Calculated properties

DD-r²SCAN gives a Nb substitutional on Si (Nb_Si) in beta-N4Si3 (N↑ − N↓ equivalent to 1 μB at q = 0 and 2 μB at q = -1) an offset ΔQ of the potential energy curve minima for charge states 0 and -1 of 1.89 amu^½ Å and a largest single-atom relaxation between charge states 0 and -1 of 0.16 Å.
DD-r²SCAN predicts that a Mo interstitial (Mo_i) in alpha-GaN (overall spin moment 2 μB when the defect charge is +4, 3 μB when it is +3, metastable arrangement when it is +4) has an offset ΔQ of the potential energy curve minima for charge states +4 and +3 of 2.47 amu^½ Å and a largest single-atom relaxation between charge states +4 and +3 of 0.15 Å.
DFT-HSE06 gives a Hg substitutional on Hf (Hg_Hf) in monoclinic HfO2 (overall spin moment 1 μB when the defect charge is -3, 0 μB when it is -4, metastable arrangement when it is -3) (remark: one charge is never the lowest (negative U); it has rearranged away from the named sites) an offset ΔQ of the potential energy curve minima for charge states -3 and -4 of 6.57 amu^½ Å and a largest single-atom relaxation between charge states -3 and -4 of 0.41 Å.
DFT-r2SCAN predicts that a Pt substitutional on Hf (Pt_Hf) in ordered Hf0.5Zr0.5O2 in Pc (overall spin moment 0 μB when the defect charge is -2, 1 μB when it is -3, metastable arrangement when it is -2) (remark: it has rearranged away from the named sites; one charge is never the lowest (negative U)) has an offset ΔQ of the potential energy curve minima for charge states -2 and -3 of 4.06 amu^½ Å and a largest single-atom relaxation between charge states -2 and -3 of 0.55 Å.
DFT-r2SCAN gives a W interstitial (W_i) in 4H-CSi (N↑ − N↓ equivalent to 1 μB at q = +3 and 0 μB at q = +2) an offset ΔQ of the potential energy curve minima for charge states +3 and +2 of 1.66 amu^½ Å and a largest single-atom relaxation between charge states +3 and +2 of 0.10 Å.
HISS gives a pair made of substitutional Sn and a Si interstitial (Sn_Si–Si_i) in diamond cubic Si (N↑ − N↓ equivalent to 0 μB at q = +2 and 1 μB at q = +1) (remark: one charge is never the lowest (negative U)) an offset ΔQ of the potential energy curve minima for charge states +2 and +1 of 2.77 amu^½ Å and a largest single-atom relaxation between charge states +2 and +1 of 0.46 Å.
DD-r²SCAN gives a missing O atom (V_O) in α-quartz O2Si in P3221 (overall spin moment 1 μB when the defect charge is +1, 0 μB when it is 0, metastable arrangement when it is +1) (remark: one charge is never the lowest (negative U)) an offset ΔQ of the potential energy curve minima for charge states +1 and 0 of 2.93 amu^½ Å and a largest single-atom relaxation between charge states +1 and 0 of 0.31 Å.
DD-r²SCAN gives an In substitutional on Zr (In_Zr) in m-O2Zr (N↑ − N↓ equivalent to 1 μB at q = 0 and 0 μB at q = -1) (remark: the same atoms are lower as another defect) an offset ΔQ of the potential energy curve minima for charge states 0 and -1 of 2.74 amu^½ Å and a largest single-atom relaxation between charge states 0 and -1 of 0.20 Å.